crystal & space group & lab value & method & D$_{calc}$ [g cm⁻³] & energy relative to competing phases [meV atom⁻¹] & cohesive energy (E$_{coh}$) [eV/atom] \\
\hline
tetragonal YNbO$_{4}$ & No. 88 & density 5.7 g/cm³ (fergusonite, tetragonal, natural mineral) & r2SCAN & 5.50 & -110 & 7.11 \\